{"compound": "H_i near the a-Y₂O₃/a-SiO₂ interface", "system": "3.9 Å from interface 1 in a-SiO₂, bonded to 1 O for q = +1 and to 1 Si for q = -1", "method": "r²SCAN", "remark": "one site in one model; a metastable level in HSE06; the same calculation in HSE06 missed its lab check", "transition level above valence band of amorphous Y2O3 (+1/0) [eV]": 3.05}